At the HSE level, KInO2 (space group P63/mmc) shows a formation enthalpy of -1.59 eV atom⁻¹.